Calculated properties

compound & case & functional & mean net atomic charge (Bader) of added H with 1 O neighbours [e] & d_H-O (avg.), added H bound to 1 O [Å] \\
\hline
hydroxylated α-quartz SiO$_{2}$(0001) (9.7 geminal silanols/nm²) after adsorption of 4.2 HCl/nm² & A = 1.44 nm² per surface cell & r2SCAN+rVV10 & 0.66 & 1.032 \\